With scalar-relativistic LDA, we obtain for a single gas-phase pair of neutral Nb and Te atoms (lowest electronic state found, relative to the separate atoms) (remark: not checked against measurements) an interaction energy (0.8 Å apart) of 606.5 eV, an interaction energy (0.9 Å apart) of 380.2 eV, an interaction energy (1 Å apart) of 248.3 eV, an interaction energy (1.1 Å apart) of 165.4 eV, an interaction energy (1.2 Å apart) of 110.7 eV and an interaction energy (1.3 Å apart) of 74.24 eV.

Calculations on gaseous BClI⁻ (anion of: chloroiodoboron) with ωB97M-V//ωB97X-D3(BJ) yield a ground-state spin multiplicity of 1.

With r2SCAN + Boltzmann transport, we obtain for hcp Ru(0001) with 7.9 H atoms per nm², deposited at random and annealed (mean of 2 samples, 101 Å² surface cell) (remark: this method missed its lab check) a diffuseness 1 - p of electron scattering (share of drift momentum lost, 0 if specular) of 0.269 and an added resistivity times thickness per surface of a thick film of 1.92 μΩ cm nm.

With HSE06 on r2SCAN geometries, we obtain for strontium interstitial in amorphous Al2O3 (charge +2, mean over cells) (remark: not checked against measurements; a learned potential made the glass; a lower path may be missing) a barrier to migrate 10 Å from its lowest site of 4.06 eV.

With PBEsol (partly with r2SCAN force constants) + T-matrix and Boltzmann transport, we obtain for the Zn(Ga) defect in alpha-Ga2O3 (charge -1, no free-carrier scattering, averaged over directions) (remark: the same calculation in r2SCAN missed its lab check on dopants that give free carriers; the defect's scattering is probably a little low) a lattice thermal conductivity at 300 K (1e17 defects/cm³) of 15.3 W/(m K), a lattice thermal conductivity at 300 K (1e18 defects/cm³) of 15.2 W/(m K), a lattice thermal conductivity at 300 K (1e19 defects/cm³) of 15.2 W/(m K), a lattice thermal conductivity at 300 K (1e20 defects/cm³) of 14.9 W/(m K) and a lattice thermal conductivity at 300 K (1e21 defects/cm³) of 12.6 W/(m K).

Calculations on Ti_Ni at the (011) twin boundary of MnP-type NiSi (one solute atom per 0.66 nm²) with DFT-r2SCAN (remark: not checked against measurements) yield a Rice-Wang change in the work of separation per solute atom (negative if embrittling) (solute left where the cleavage finds it) of -0.57 eV, a change in the work of separation per area (solute left where the cleavage finds it) of -0.14 J/m² and a free-surface segregation energy from a substitutional site in bulk NiSi (negative if bound) (solute left where the cleavage finds it) of -0.94 eV.

With PBE0-D3(BJ)//ωB97X-D3(BJ), we obtain for the gas-phase dissociative electron attachment e⁻ + P(NCO)3 → P(NCO)2 + NCO⁻ (remark: not checked against measurements) a thermochemical threshold energy at 0 K of 0.16 eV.

With transition-state theory on optB88-vdW//r2SCAN+rVV10, we obtain for ethanol adsorbed on amorphous WO3 with 4.1 OH/nm² (model of the native oxide on W) (1.46 nm² cell) (remark: not checked against measurements; one patch of a glass that a learned potential made) a Arrhenius activation energy of molecular desorption (250 °C) of 0.89 eV, a log10 of the rate constant of molecular desorption in s⁻¹ (150 °C) of 7.2, a log10 of the rate constant of molecular desorption in s⁻¹ (250 °C) of 9.3, a log10 of the rate constant of molecular desorption in s⁻¹ (350 °C) of 10.7 and a log10 of the rate constant of molecular desorption in s⁻¹ (450 °C) of 11.6.

With DFT-r2SCAN, we obtain for an O atom (bonded to 2 In and 1 Ga; 2.92 Å from the defect) at interstitial H (charge +1; as a hydroxyl; nearest metals In at 2.5 Å, In at 2.5 Å, Zn at 2.6 Å, In at 2.7 Å and In at 2.7 Å) in InGaZnO4 in a low-density amorphous state at 4.75 g/cm³ (remark: such values missed their lab check; a learned potential made the glass) a quadrupole coupling C_Q of ¹⁷O of 4.15 MHz and a field-gradient asymmetry η of 0.29.

With PBE0-D3(BJ)//ωB97X-D3(BJ), we obtain for gaseous PtCl4 (name: platinum tetrachloride) (remark: not checked against measurements; a ground state's spin is unsure) an adiabatic ionization energy (the cation is rearranged) of 10.54 eV.

Calculations on the gas-phase reaction MoCl5 + Si(NH2)(OSiH3)3 → Mo(NH2)Cl4 + SiCl(OSiH3)3 (second reactant: a molecular model of an amino group on oxide; surface modeled: silicon oxynitride) with ωB97M-V//ωB97X-D3(BJ) (remark: not checked against measurements) yield an activation enthalpy at 298 K (from separated reactants, doublet path) of -0.9 kJ/mol.

Calculations on CH2C(C)NH2_ads on cobalt (0001) with rev-vdW-DF2 yield a net Bader charge on the adsorbate of -0.62 e, a work function change on adsorption (one adsorbate per 0.85 nm²) of -0.93 eV and a highest harmonic wavenumber of the adsorbate of 3532 cm-1.